We ran r2SCAN+rVV10 on Mn2V3O8 (C2/m) and found that its average volume per atom is 10.6 Å³ per atom.

When lisiguangite (PtCuBiS3) is calculated with DFT (r2SCAN), the e-ph coupling parameter for 0.1 doped holes per atom using the r²SCAN functional is 0.45, the Allen–Dynes log-average phonon frequency (0.1 holes/atom, r2SCAN) is 12.0 meV, the superconducting T_c from an anisotropic r2SCAN calculation at a hole concentration of 0.1 per atom is 0.9 K and the r2SCAN superconducting transition temperature at a doping of 0.1 holes per atom is 0.9 K.

When MgCd3S4 (P-43m) is calculated with a model fitted to full electron-phonon transport (PBEsol, on bands fitted to HSE06's), the peak directionally averaged thermoelectric power factor for electrons, predicted by a model fit to full matrix elements is 3.4 μW/(cm K²).

We ran hybrid DFT (HSE06) on Ga2Se5 (C2/m) and found that its calculated lowest direct bandgap is 2.30 eV.